Q: What does r2SCAN+rVV10 give for C3 Ca2 (space group No. 12)?
A: The formation energy is -0.34 eV/atom.